{"formula": "BiScO₃", "sg": "R3m", "xc": "TPSS", "remark": "doubtful: it includes the strain energy of another functional's geometry", "formation energy [eV atom⁻¹]": -2.4}
{"formula": "CdSnO₃", "sg": "C2/m", "xc": "rSCAN", "remark": "doubtful: it includes the strain energy of another functional's geometry", "formation energy [eV atom⁻¹]": -1.6}
{"formula": "NiCoB₂", "sg": "Pmn2₁", "xc": "AM05", "remark": "doubtful: it includes the strain energy of another functional's geometry", "formation energy [eV atom⁻¹]": -0.4}
{"formula": "Ru2Ni3Zn", "sg": "P4/mmm", "xc": "DFT (LDA)", "remark": "doubtful: it includes the strain energy of another functional's geometry", "formation energy [eV atom⁻¹]": 0.0}
{"formula": "Cs2ScAgCl6", "sg": "P4/mmm", "xc": "DFT-PBE", "remark": "doubtful: it includes the strain energy of another functional's geometry", "formation energy [eV atom⁻¹]": -1.8}
{"formula": "LiGaS₂", "sg": "R3̄m", "xc": "DFT-PBEsol", "formation energy [eV atom⁻¹]": -0.9}
{"formula": "BaGaBO3F2", "sg": "P63/m", "xc": "DFT-PBEsol", "formation energy [eV atom⁻¹]": -2.9}
{"formula": "Hf2GeSiO8", "sg": "Cmmm", "xc": "DFT-PBE", "remark": "doubtful: it includes the strain energy of another functional's geometry", "formation energy [eV atom⁻¹]": -2.7}
{"formula": "Hf₅Al₂C₃", "sg": "R3̄m", "xc": "DFT-PBE", "formation energy [eV atom⁻¹]": -0.8}
{"formula": "Ba2ZrTiSe6", "sg": "Pmm2", "xc": "PW91", "remark": "doubtful: it includes the strain energy of another functional's geometry", "formation energy [eV atom⁻¹]": -1.6}
{"formula": "LuAlNb₂O₈", "sg": "Cm", "xc": "rSCAN", "remark": "doubtful: it includes the strain energy of another functional's geometry", "formation energy [eV atom⁻¹]": -3.1}
{"formula": "Sn5S4Se", "sg": "Immm", "xc": "DFT (LDA)", "formation energy [eV atom⁻¹]": -0.5}